{"formula": "D022 tantalum trialuminide", "case": "Al-site Ti (site 1 of 2), 3.7% Ti substitution", "xc": "PBEsol", "average DOS within approximately ±0.4 eV of the Fermi level [states/eV per atom]": 0.259}
{"formula": "NaTlCl4", "sg": "I4_1/a", "xc": "TM", "volume [Å^3/atom]": 26}
{"formula": "AlB2-type chromium diboride(10-11)", "case": "7.7-Å-thick slab", "xc": "PBEsol", "average DOS within approximately ±0.2 eV of the Fermi level [states/eV per atom]": 0.592, "spin polarization ratio near the Fermi energy [%]": -11.21, "largest local magnetic moment (spin contribution) [μB]": 0.297}
{"formula": "NiCu4(110)", "sg": "I4/m", "case": "4.0-Å-thick slab", "xc": "LDA", "remark": "doubtful: it includes the strain energy of another functional's geometry", "surface energy σ [J/m^2]": 2.2}
{"formula": "Nb3Mo13", "sg": "Pm-3m", "case": "neutral Mo vacancy (site 4 of 4), 32-atom cell", "xc": "r²SCAN", "mean outward NN displacement Δr around the defect [Å]": -0.034, "displacement d_max of the most displaced host atom [Å]": 0.085}
{"formula": "MgCu2SiS4", "sg": "Pmn21", "xc": "HSE06", "calculated largest eigenvalue gap in the neighborhood of the Fermi level [eV]": 3.124, "calculated HOMO-LUMO gap [eV]": 3.124, "experiment": "band gap 3.2 eV (orthorhombic)"}
{"formula": "Au4Zn(10-11)", "sg": "R-3m", "case": "10.0-Å-thick slab", "xc": "HSE12s", "calculated bandgap energy [eV]": 0.0}
{"formula": "In2ZrI6", "sg": "R-3", "case": "sheet, 4-layer-thick film", "xc": "r2SCAN+rVV10", "EA [eV]": 4.2}